According to PBEsol+DMFT at 600 K, paramagnetic, Li2Sr2Ni2N3 in I4/mmm (double counting: following, kelvin: 600) has a paramagnet's gap by DMFT of 0.0 eV, a mass enhancement by DMFT of 1.6, an electronic heat capacity coefficient γ by DMFT, per formula unit of 28.4 mJ/(mol K²), a paramagnet's largest lasting local moment along one axis by DMFT of 0.3 μB and a largest instantaneous local moment along one axis by DMFT of 1.06 μB. At the PBEsol+DMFT at 600 K with a fixed double counting, paramagnetic level, florenskyite (TiFeP) (double counting: fixed, kelvin: 600) shows a paramagnet's gap by DMFT of 0.0 eV, a mass enhancement by DMFT of 1.3, an electronic heat capacity coefficient γ by DMFT, per formula unit of 9.6 mJ/(mol K²), a paramagnet's largest lasting local moment along one axis by DMFT of 0.3 μB and a largest instantaneous local moment along one axis by DMFT of 1.71 μB.